DFT results

With r2SCAN meta-GGA, we obtain for O vacancy with added H near the amorphous SiO2/amorphous InGaZnO4 interface (0.7 Å into the amorphous InGaZnO4 from interface 2) (remark: one site in one model; a lower structure may be missing; the passivant doesn't stay bonded at the defect; binding against interstitial H probably comes from the glass's unlike sites, not an attraction; includes a wider rearrangement of the stack; its depth differs with its charge; not checked against measurements) an Eb (positive if bound) vs. interstitial H 4.1 Å into amorphous SiO2, EF at mid-gap of amorphous InGaZnO4 of 0.83 eV.